DFT results

formula & space group & case & theory & remark & result \\
\hline
amorphous SiBCN with 8 at.% H (Si28B24N54C8H10 model) & - & one Ne atom, at the bottleneck in one glass model, encircled by 6 Si, 3 B, 2 C and 7 N atoms, centred 1.53 Å from the closest atom of the undistorted host, tightest contact 1.89 Å from guest Ne to host H & rev-vdW-DF2 on r2SCAN+rVV10 geometries & not checked against measurements; the glass is a bond-switching model & Ea for permeation (highest transition state on the easiest route through the glass vs. the free gas) 0.54 eV; activation energy for diffusion, from the most stable site to the top of the easiest path through the glass 0.63 eV \\
zinc-blende AlAs & F-43m & P on Al's site, neutral, 1e20 defects/cm³ & HSE06 (partly with r2SCAN force constants) + T-matrix and Boltzmann transport & the same calculation in r2SCAN missed its lab check; from a small supercell, whose images affect the defect strongly; the force constants are rough & lattice thermal conductivity κL at 300 K in the mass-only approximation for defect scattering 99.2 W/m-K; phonon thermal conductivity at 300 K with defect-induced force-constant changes but no mass difference 25.1 W/m-K \\
amorphous In-Ga-Zn oxide (In:Ga:Zn = 3:1:2) & - & In atom (bonded to 5 O; to 6 O without the defect; 2.40 Å from the defect) at an O vacancy (charge +2; the missing O was bonded to 2 In and 1 Ga; nearest metals In at 2.3 Å, In at 2.4 Å, Ga at 2.6 Å, Zn at 3.4 Å and Ga at 3.5 Å) & HSE06 on r2SCAN geometries & such values missed their lab check, which had only other elements; a learned potential made the glass & ¹¹⁵In C_Q -183 MHz \\
bare TiN(100) slab & - & reaction butanal → C4H7O* + H* (by C-H scission, with the H going to the surface's N), 10 Pa gas pressure, 1.16 nm² cell & transition-state theory on r2SCAN+rVV10 & this method missed its lab check on sticking probabilities; the path was followed in a higher electronic state; with estimated vibrations & base-10 logarithm of the Arrhenius A factor for reaction from the adsorbed precursor state in s⁻¹ at 250 °C 13.5; log10 of the rate constant from the adsorbed state in s⁻¹ at 250 °C 2.3 \\